DFT results

Within r²SCAN+rVV10, a neutral Sn atom on Si's site in H-covered Si(001)-2×1, strained by +3.0% in its plane (2.51 nm² cell) (remark: this method missed its lab check) is found to have a layer-9-to-top-layer segregation energy, negative values favour segregation of -0.01 eV, a segregation energy from layer 9 to layer 2, negative if favorable of -0.19 eV, an energy of the atom in the third layer between the dimer rows relative to the ninth layer of -0.33 eV, an E(layer 3, under a dimer row) − E(layer 9) of 0.15 eV, an energy change on moving the atom from the ninth to the fourth layer, between dimer rows of -0.21 eV and a segregation energy from the ninth to the fourth atomic layer (under a dimer row), negative if favourable of 0.18 eV.

The ligand transfer F* + Si(CH3)4 → CH3* + SiF(CH3)3, which hands CH3 to a top Mg atom (originally bonded to 5 F) on MgF2(110) (1.58 nm² cell) was studied in HSE06-D3(BJ)//r²SCAN+rVV10 (remark: not checked against measurements; the ligand ends on another atom), where its energy of reaction between the separated reactants and the separated products equals 1.34 eV and its desorption energy of the product molecule equals 0.48 eV.

An O atom (bonded to 2 In, 1 Ga and 1 Zn; to 3 In, 1 Ga and 1 Zn without the defect; 3.96 Å from the defect) at an O vacancy holding one H (charge -1; as H on metal; the missing O was bonded to 1 In, 1 Ga and 2 Zn; nearest metals Ga at 1.7 Å, Zn at 2.0 Å, Zn at 2.4 Å, In at 3.1 Å and Ga at 3.2 Å) in InGaZnO4 with an amorphous structure was studied in r²SCAN (remark: such values missed their lab check; a learned potential made the glass; it may ionize in a larger cell; metals trap two of the electrons, and in HSE06 such forms are almost never as stable as charge +1), where its electric quadrupole coupling constant C_Q of the O-17 nucleus equals 1.77 MHz and its EFG tensor asymmetry equals 0.72.

Within LAK + defect scattering theory, Ga at a substitutional site in Al [Fm-3m] is found to have a dilute-limit defect resistivity per at.% of 0.203 μΩ cm per at.%.

Within r²SCAN, Zn-site-doped ZnO (P63mc, [Mo]/([Mo]+[Zn]) = 2.78%, N_Mo = 1.2×10²¹ cm⁻³) (periodic array of neutral dopants, at the undoped r2SCAN lattice, site symmetry 3m, no spin-orbit coupling) (remark: the same calculation in HSE06 missed its lab check; the Fermi level is uncertain) is found to have a Fermi level position above the VBM of 2.811 eV and an increase in the optical absorption threshold energy of 1.788 eV.

Within r²SCAN, an Er substitutional on Zr in ordered Hf0.5Zr0.5O2 [P-1] (an ordered alloy) is found to have a d_min(Er–O), q = 0 of 2.15 Å and an off-centre displacement of the Er atom at charge 0 of 0.11 Å.

Within LC-ωPBE-D3(BJ)/SMD//B3LYP-D4, Si–Si oxidation by HO2⁻(aq) in silicon modeled as the SiH2(OH)-SiH3 cluster (3 further explicit waters, etchant at 1 mol/L, multistep oxidation) (remark: this method missed its lab check) is found to have a ΔGRC relative to isolated reactants (T = 25 °C) of -10.0 kJ mol⁻¹, a first transition-state free energy referenced to the reactants at infinite separation (silicon–oxygen bond formation, 25 °C) of 21.8 kJ mol⁻¹, a Gibbs free energy of the intermediate (adduct) relative to the separated reactants at 25 °C of 0.3 kJ mol⁻¹, a ΔG‡ of TS2 for Si–O formation with Si–Si cleavage, O–O cleavage and H transfer at 25 °C, measured from the separated reactants of 41.8 kJ mol⁻¹ and a relative free energy of the product complex (PC) at 25 °C, with the sum of the isolated reactants set to zero of -530.3 kJ mol⁻¹.

the reaction Ti(CH3CH(CH2)CH3)Br3* → Ti(CH3C(CH2)CH3)Br3* + H* on Al-terminated γ-TiAl(110) was studied in RPBE//rev-vdW-DF2 (remark: further bonds break past the saddle), where its forward activation barrier from the adsorbed reactant equals 0.84 eV.

the helium–palladium neutral-atom pair in isolation (lowest electronic state found, the interaction energy over the bare nuclei's repulsion) was studied in scalar-relativistic r²SCAN (remark: not checked against measurements), where its screening function of the repulsive pair potential at 1.3 Å equals 0.00263, its screening function of the repulsive pair potential at 1.4 Å equals 0.00154, its screening function of the repulsive pair potential at 1.5 Å equals 0.000865, its screening function of the repulsive pair potential at 1.6 Å equals 0.000454, its screening function of the repulsive pair potential at 1.8 Å equals 8.34e-05 and its screening function of the repulsive pair potential at 2 Å equals -1.55e-05.

Within transition-state theory on rev-vdW-DF2//r²SCAN+rVV10, tricarbonyl(trimethylenemethane)ruthenium adsorbed on a full inhibitor layer of 3-hexyne (bound by hexyne → C6H9* + H*; 2.6 per nm²), less one molecule per cell, on bare C54-TiSi2(001) (1.57 nm² cell) (remark: not checked against measurements; the slab has a lower form; with estimated vibrations) is found to have an Arrhenius activation energy of molecular desorption at 250 °C of 0.86 eV, a lg(k_des/s⁻¹), molecular desorption, T = 150 °C of 8.9, a lg(k_des/s⁻¹), molecular desorption, T = 250 °C of 10.9 and a lg(k_des/s⁻¹), molecular desorption, T = 350 °C of 12.2.

The band of the umbrella of GeH3 bonded to Si (2 modes per cell) at the reacting site after the step Ge2H6(g) → GeH3* + GeH3* (at the two atoms of one dimer (bare Si and bare Si)) on otherwise H-covered Si(001)-2×1 (2.4 nm² cell) was studied in r²SCAN+rVV10 (remark: the product may have lower forms), where its intensity-weighted band center in the harmonic approximation equals 772 cm^-1 and its vibrational wavenumber in the harmonic approximation with hydrogen exchanged for deuterium equals 554 cm^-1.

Within r²SCAN ΔSCF on r²SCAN+rVV10 geometries, a C atom (bonded to H and 2 C, and to Ru of the surface; one of 4 alike) of intact adsorbed HfCp(NMe2)3 on clean RuAl(110) surface (coverage 1.00 per nm²) (remark: its lab check passed, but had no case like this; partly dissociated, with a bond stretched by over 18%; at best metastable, as a reacted form is lower) is found to have a C 1s BE (vs. EF, one-point calibration to experiment) of 283.82 eV.

Within scalar-relativistic PBE0, the vanadium–silver neutral-atom pair in isolation (lowest electronic state found, relative to the separate atoms) (remark: not checked against measurements) is found to have a pair interaction energy at an interatomic distance of 2 Å of 0.665 eV, a pair interaction energy at an interatomic distance of 2.2 Å of -0.678 eV and a pair interaction energy at an interatomic distance of 2.4 Å of -1.227 eV.

a free-standing (001) film of 2 cation layers cut from monoclinic (P21/c) HfO2 (with 2 H2O taken up on each face per 26 Å² cell) was studied in r²SCAN+rVV10 (remark: not checked against measurements), where its average metal–OH bond length of surface μ_2-OH equals 2.18 Å, its average Bader charge on surface OH groups coordinated to 2 metal atoms equals -0.70 e, its mean metal–ligand bond length of surface H2O species attached to 1 metal centre equals 2.32 Å and its average Bader charge on surface H2O species coordinated to 1 metal atom equals 0.02 e.

The ligand transfer F* + SiCl2(CH3)2 → Cl* + SiFCl(CH3)2, which hands Cl to the added Zr atom (originally bonded to 6 F) on β-ZrF4(100) bearing one additional ZrF4 unit (1.54 nm² cell) was studied in transition-state theory on RPBE//r²SCAN+rVV10 (remark: r2SCAN+rVV10 missed its lab check on barriers), where its log10 of the reaction rate per free site (s⁻¹) from the gas at 1 Torr and 150 °C equals -12.2, its log10 of the reaction rate per free site (s⁻¹) from the gas at 1 Torr and 250 °C equals -9.9 and its log10 of the reaction rate per free site (s⁻¹) from the gas at 1 Torr and 350 °C equals -8.3.

MnP-type RhAs (r2SCAN structure, axes b < a < c) was studied in r²SCAN + Boltzmann transport with a constant relaxation time (remark: this method missed its lab check on Hall coefficients for a constant mean free path; the mean Hall coefficient's sign depends on the scattering that is assumed), where its ordinary Hall coefficient for B ∥ a and ωcτ ≪ 1 at 295 K (RH < 0 for electrons) equals 2.18 ×10⁻¹⁰ m³/C, its ordinary low-field Hall coefficient RH for B ∥ b at 295 K (negative for electrons) equals -0.118 ×10⁻¹⁰ m³/C, its low-field ordinary Hall coefficient RH at 295 K for B ∥ c equals 7.21 ×10⁻¹⁰ m³/C and its ordinary Hall coefficient R0 in the weak-field limit at 295 K, averaged over directions (negative for electron-like carriers) equals 3.09 ×10⁻¹⁰ m³/C.

Within CCSD(T)//PBE0-D3(BJ), the gas-phase reaction cod → cyclo[CH2CHCHCH2CHCHCHCH] + H2 (cod: 1,5-cyclooctadiene) (remark: not checked against measurements) is found to have a ΔHr(T = 298 K) of 105.6 kJ mol⁻¹.

aqueous [Ni(C10H12N2O8)(H2O)]²⁻ (octahedral, triplet, ligand bound by 2 amine N and 3 carboxyl O; ligand, in any protonation state: ethylenediaminetetraacetate) was studied in B3LYP-D4/C-PCM with 12 explicit outer waters (remark: a species may have a lower form), where its dav(Ni–O_carboxyl) equals 2.071 Å, its mean nickel–amine nitrogen bond length equals 2.142 Å, its average Ni–Ow bond distance equals 2.062 Å, its H-bond count with outer waters (solute as donor) equals 1 and its number of HOH···solute hydrogen bonds from the outer waters equals 10.

hexagonal BaZrSe3 [P63/mmc] (r2SCAN structure) was studied in GGA-PBEsol (remark: without dispersion, so weakly bound layers or chains may lie too far apart; its Fermi surface is small, so slight doping could change this greatly; it has a gap, or nearly one, in some functional, so may be no metal), where its (ρ₀λ)_a, constant mean free path equals 306 ×10⁻¹⁶ Ω m², its (ρ₀λ)_c, constant mean free path equals 227 ×10⁻¹⁶ Ω m² and its ρ×λ figure of merit (constant mean free path, from the isotropic average of the conductivity tensor) equals 274 ×10⁻¹⁶ Ω m².

Within transition-state theory on r²SCAN+rVV10, one H2O molecule in amorphous SiBCN with 8 at.% H (Si28B24N54C8H10 model) (at one cell's bottleneck, in a ring of 4 Si, 5 B and 9 N atoms, centred 1.78 Å from the nearest atom of the undisturbed glass, closest contact O to H 1.86 Å) (remark: not checked against measurements; the glass is a bond-switching model; for the intact gas, which may also react with the glass; a lower path may be missing; uncertain by an order of magnitude or more; a real film may be far more permeable) is found to have a log₁₀[P/(mol m⁻¹ s⁻¹ Pa⁻¹)] (that cell, dilute gas, 200 °C) of -14.1 and a log₁₀[P/(mol m⁻¹ s⁻¹ Pa⁻¹)] (that cell, dilute gas, 400 °C) of -14.4.

Within r²SCAN, an O atom (bonded to 2 In, 1 Ga and 1 Zn; 3.83 Å from the defect) at an O vacancy holding one H (charge +1; as H on metal; the missing O was bonded to 1 In and 3 Zn; nearest metals Zn at 2.0 Å, In at 2.1 Å, Zn at 2.4 Å, Zn at 2.5 Å and Zn at 3.4 Å) in amorphous mixed oxide of indium, gallium and zinc in the atomic proportions 3:1:2 (remark: such values missed their lab check; a learned potential made the glass) is found to have an electric quadrupole coupling constant C_Q of the O-17 nucleus of 3.03 MHz and an EFG tensor asymmetry of 0.34.

Within HISS, Li on Zr's site in monoclinic ZrO2 [P21/c] (net spin 0 μB at charge -1 and 1 μB at charge -2) (remark: one charge is never the lowest (negative U); from an extrapolated curve; such values missed their lab check) is found to have a ΔE_rel at q = -1, initial geometry q = -2 of 3.81 eV and a ΔE_rel at q = -2, initial geometry q = -1 of 4.54 eV.

Within GGA-PBEsol, YPdZn [Pnma] (r2SCAN structure, axes b < a < c) is found to have a G/A (ballistic) across (001) of 0.308 ×10¹⁵ S/m², a G/A (ballistic) across (100) of 0.446 ×10¹⁵ S/m², a G/A (ballistic) across (010) of 0.601 ×10¹⁵ S/m², a G/A (ballistic) across (110) of 0.604 ×10¹⁵ S/m², a G/A (ballistic) across (101) of 0.394 ×10¹⁵ S/m² and a G/A (ballistic) across (011) of 0.552 ×10¹⁵ S/m².

SiH3SiHSiH3(a) → SiH3SiH(a) + SiH3(a), CoSi(100), Co/Si termination was studied in harmonic transition-state theory on r²SCAN+rVV10//rev-vdW-DF2 (remark: the same calculation in rev-vdW-DF2 missed its lab check on barriers; the slab's lower magnetic state isn't used), where its lg(k_fwd/s⁻¹) at 200 °C equals 2.3, its lg(k_fwd/s⁻¹) at 300 °C equals 4.2, its lg(k_fwd/s⁻¹) at 400 °C equals 5.5 and its log10 of the reverse reaction rate per site in s⁻¹ at unit coverages and 300 °C equals 7.8.

Within LAK ΔSCF on r²SCAN geometries, an O atom (bonded to 1 Si at 1.65 Å and 1 Ta at 1.92 Å with an angle of 156°; 2.2 Å into the amorphous SiO2 from the electrode's outer plane) in a stack of amorphous SiO2 between TaN(001) electrodes with 4.0 more O per nm² (remark: atoms' shifts narrowly missed their lab check; one small model of the interface; the shift's zero is unsure by a few tenths of an eV) is found to have an EB − ⟨EB⟩ for O 1s (average taken in amorphous SiO2, 3–5.5 Å from the metal) of -1.37 eV.

BHF2* → BHF* + F* on Ru(0001) was studied in harmonic transition-state theory on RPBE//rev-vdW-DF2 (remark: a reactant or product has no intact minimum), where its lg(k_fwd/s⁻¹) at 200 °C equals 5.1, its lg(k_fwd/s⁻¹) at 300 °C equals 6.4, its lg(k_fwd/s⁻¹) at 400 °C equals 7.3 and its base-10 logarithm of the reactive sticking coefficient at 300 °C equals -6.2.

A B vacancy in BN [F-43m] (charge 0, spin 3/2, about Td symmetry) was studied in PBEsol on HSE06 geometries, where its summed spin population Σρ(B) equals 0.05 electrons and its summed spin population Σρ(N) equals 2.95 electrons.

Within r²SCAN+rVV10, tetragonal (P42/nmc) Hf0.5Zr0.5O2 with Ce on 6.25% of the cation sites (clamped to the polar phase's (111) plane at +2% biaxial strain, in its own lowest orientation, one quasi-random Hf15Zr15Ce2O64 cell) (remark: this method missed its lab check; the tetragonal cell is distorted, and is tetragonal only on average) is found to have a total energy difference with respect to the Pca2_1 ferroelectric film of 20.7 meV per formula unit.

A freestanding 1.89 nm thick membrane with (111) surface orientation, made of Al3Sc [Pm-3m] (8 atomic layers, with 3.5 H atoms/nm² adsorbed in an ordered layer on the top face) was studied in RPBE on rescaled r²SCAN geometries (remark: not checked against measurements), where its energy of adsorption per hydrogen atom from 1/2 H2, negative when bound, neglecting zero-point vibrations equals -0.26 eV.

The perfect 0° (screw) dislocation in Ge [Fd-3m] (Burgers vector 1/2⟨110⟩, line along ⟨110⟩, core structure: shuffle set, in the middle of a six-membered ring, dipole array with cores 19 Å apart) was studied in r²SCAN (remark: not checked against measurements), where its Kb²/4π equals 0.419 eV/Å and its excess volume per unit length of dislocation line equals 2.0 Å³/Å.

Within r²SCAN-D4//ωB97X-D3(BJ), the gas-phase silylation reaction SiF4 + SiH4 → SiH3SiF3 + HF (remark: not checked against measurements) is found to have a ΔHr(T = 298 K) of 157.6 kJ mol⁻¹.

the gas-phase reaction SiHF3 → SiHF2 + F was studied in a collision-limit estimate on PBE0-D3(BJ) (remark: not checked against measurements), where its log10 of an upper bound on the high-pressure rate constant in s⁻¹ at 200 °C equals -54.1, its log10 of an upper bound on the high-pressure rate constant in s⁻¹ at 300 °C equals -41.5 and its log10 of an upper bound on the high-pressure rate constant in s⁻¹ at 400 °C equals -32.7.